Calculated properties

Q: What does hybrid DFT (HSE06) give for a carbon–lanthanum defect pair (C_O–La_Hf) in m-HfO2 (4-fold Hf-coordinated O site, mean distance 2.20 Å, total magnetic moment 1 μB for q = -2 and 0 μB for q = -3, metastable configuration for q = -3) (remark: the pair isn't bound at some charges)?
A: The transition level ε(2-/3-) measured from the VBM is 3.95 eV and the transition level ε(2-/3-) measured down from the CBM is 1.77 eV.

Q: What does r²SCAN ΔSCF on r²SCAN+rVV10 geometries give for a C atom (in C2H5Zn; bonded to 3 H and C) of reacted ZnEt2 (split into C2H5Zn (on C and Si) and C2H5 (on Si)) on adsorbate-free 4H-SiC(11-20) surface (surface coverage 0.93 nm⁻²) (remark: its lab check passed, but had no case like this; other products may be lower)?
A: The EB(C 1s) (adsorbate-free surface E_vac = 0, calibrated to one experimental line) is 290.23 eV, the EB(C 1s) − EB(substrate C 1s) is 2.43 eV, the ΔBE_initial(C 1s) vs. substrate peak is 0.81 eV and the screening component of the substrate-referenced carbon 1s binding-energy shift is 1.62 eV.

Task: estimate the r²SCAN molecular dynamics result for the recoil ejection of H from the surface of initially clean Mo(110) with 28.6 H atoms added per nm² (hydrogen at the very top of the slab, attached through 1 H–Mo bond, recoiling perpendicularly outward, 0 K, 0.84 nm² cell) (remark: not checked against measurements).
Answer: estimated residual outward kinetic energy of H after escape, for a recoil energy of 2.838 eV 0.08 eV and estimated residual outward kinetic energy of H after escape, for a recoil energy of 4.105 eV 1.36 eV

Q: What does HSE06 on r²SCAN geometries give for an O atom (bonded to 2 In and 2 Zn at 1.96 to 2.24 Å) in amorphous In-Zn-O with In:Zn = 1:1 (defect-free quenched configuration #7) (remark: such values missed their lab check; a learned potential made the glass)?
A: The C_Q(¹⁷O) is -3.07 MHz.

Task: estimate the DFT (PBEsol) result for the band of the symmetric Si-O stretch of O bonded to C and Si (mixed with the motion of the slab's own bonds; the lower in wavenumber of 2 such; one mode per cell) at the reacting site after the step N-H* + Si(nPr)(OMe)3 → N-Si(nPr)(OMe)2* + MeOH on β-Si3N4(0001) with 6.0 NH2/nm² and 6.0 NH/nm² (A_cell = 1.5 nm²) (remark: the product may have lower forms).
Answer: average length of the stretching bonds 1.665 angstrom

Task: estimate the r²SCAN on HSE06 geometries result for a sulfur–vacancy defect pair (S_N–V_Al) in wurtzite AlN (space group P63mc, No. 186) (charge +1, spin 3/2, about Cs symmetry, nucleus: N with 3 Al at 1.88 to 1.90 Å, with the most spin, mean of 3 alike) (remark: the ground state is unsure).
Answer: e²Qq/h (¹⁴N) 5.24 MHz and spin-up minus spin-down electron count in the atom's Voronoi cell 0.792 electrons

Q: What does transition-state theory on PBEsol with r²SCAN+rVV10's prefactor give for a single Mn adatom at a square-microfacet (A-type) step on the Zn(0001) surface (remark: the same calculation in r2SCAN+rVV10 missed its lab check on barriers; the adatom is metastable, as it's lower once it enters or rearranges the surface)?
A: The step-down hop rate per path at 25 °C is 1.2e+07 s⁻¹, the step-down hop rate per path at 100 °C is 1.7e+08 s⁻¹, the step-down hop rate per path at 250 °C is 3.5e+09 s⁻¹ and the step-down hop rate per path at 400 °C is 1.8e+10 s⁻¹.

Task: estimate the rev-vdW-DF2 result for the surface reaction SiH2F2_ads → SiHF2_ads + H_ads on single-crystal Rh(100) (remark: this method missed its lab check; it probably has a faster way to split; no saddle was found on the path; a reactant or product has no intact minimum).
Answer: Ea,app along the proposed path (gas-phase reactant as reference) -0.19 eV

Q: What does PBEsol on r²SCAN geometries give for a recoiling Ga atom in GaP (space group F-43m) (bonded to 4 P, 144-atom cell at 0 K, kicked along [1 1 0.17], 28° from pointing at a bonded neighbour, on a line that passes 0.5 Å from the Ga atom 3.8 Å ahead, one trajectory after a recoil of 35.7 eV) (remark: not checked against measurements; the atoms were still rearranging at a trajectory's end)?
A: The stored energy of the relaxed damage is 6.77 eV.

Q: What does rev-vdW-DF2 give for the AbbA BccB-stacked GaSe-type In2SSe bilayer, upper layer S-In-In-Se and lower layer Se-In-In-S from the bottom (stacking sequence read from the bottom up, capital letters denote anions) (remark: not checked against measurements; sensitive to the choice of valence shells)?
A: The vertical separation between the closest atomic planes of neighboring layers is 2.887 angstrom.

Q: What does transition-state theory on HSE06-D3(BJ)//r²SCAN+rVV10 give for the reaction SiCl3* + H* → SiCl2* + HCl(g) (elimination from an adsorbed fragment; the group's Cl leaves with the other site's H, and its Si atom bonds to that site) at neighbouring atoms of two dimers in one row (Ge-SiCl3 and Ge-H) on otherwise H-covered Ge(001)-2×1 (2.56 nm² cell) (remark: not checked against measurements)?
A: The log10 of the rate constant in s⁻¹ at 300 °C is -11.2, the log10 of the rate constant in s⁻¹ at 400 °C is -7.4 and the log10 of the rate constant in s⁻¹ at 500 °C is -4.7.

Q: What does binary-encounter-Bethe (BEB) theory on G0W0 levels//ωB97X-D3(BJ) give for gaseous Al(iPr)Cl (name: chloro(isopropyl)aluminium) (remark: not checked against measurements)?
A: The total ionisation cross section σ_ion for 8 eV electrons is 0.0215 Å², the total ionisation cross section σ_ion for 10 eV electrons is 0.356 Å², the total ionisation cross section σ_ion for 12 eV electrons is 0.937 Å², the total ionisation cross section σ_ion for 15 eV electrons is 2.94 Å², the total ionisation cross section σ_ion for 20 eV electrons is 6.80 Å² and the total ionisation cross section σ_ion for 30 eV electrons is 11.9 Å².

Task: estimate the HSE06-D3(BJ)//r²SCAN+rVV10 result for the ligand transfer F* + AlCl(CH3)2 → Cl* + AlF(CH3)2, which hands Cl to a top Zr atom (originally bonded to 5 F and 3 O; already with 1 Cl in place of as many F) on fluorinated monoclinic ZrO2(-111), with 18.0 F per nm² (1.33 nm² cell) (remark: not checked against measurements; the ligand ends on another atom; the starting surface has a lower form; the surface is metastable, as it has a lower form).
Answer: reaction energy from the most strongly bound state found to the separated products 2.01 eV

Q: What does r²SCAN+rVV10 give for the band of the Si-O stretch of O bonded to B and Si (mixed with the B-O stretch of O bonded to B and Si; the lower in wavenumber of 2 such; one mode per cell) at the reacting site after the step B-O-H* + Hf(NMe2)4 → B-O-Hf(NMe2)3* + HNMe2 (earlier: BCl3 binds at O-H and loses Cl as HCl, then H2O replaces the grafted group's Cl with OH, releasing HCl (twice)) on Q³ α-cristobalite SiO2(101) surface (4.9 SiOH nm⁻²) (A_cell = 1.6 nm²) (remark: such values missed their lab check in r2SCAN+rVV10; the product may have lower forms)?
A: The harmonic wavenumber is 807 cm⁻¹ and the harmonic band position after H → D exchange is 743 cm⁻¹.

Q: What does PBEsol on rescaled r²SCAN geometries give for one additional C atom incorporated in an amorphous Ru72B28 matrix (no ZPVE, mean of per-cell values) (remark: not checked against measurements; for H in metallic glasses such barriers are mostly above the measured ones; a learned potential made the glass)?
A: The activation energy for carbon permeation per atom, relative to diamond is 1.94 eV.

Task: estimate the DFT (r2SCAN) result for a zirconium–zirconium defect pair (Zr_Al–Zr_Al) in alpha-Al2O3 (net charge -2 e) (remark: such values missed their lab check).
Answer: initial-state O 1s core-level shift (CLS) in binding energy vs. pristine bulk, mean over 2 atoms 1.7 Å from the defect centre -1.85 eV, initial-state O 1s core-level shift (CLS) in binding energy vs. pristine bulk, mean over 2 atoms 2.6 Å from the defect centre -1.22 eV, initial-state O 1s core-level shift (CLS) in binding energy vs. pristine bulk, mean over 2 atoms 2.7 Å from the defect centre -1.17 eV, initial-state O 1s core-level shift (CLS) in binding energy vs. pristine bulk, mean over 2 atoms 3.1 Å from the defect centre -1.24 eV and initial-state O 1s core-level shift (CLS) in binding energy vs. pristine bulk, mean over 2 atoms 3.3 Å from the defect centre -1.32 eV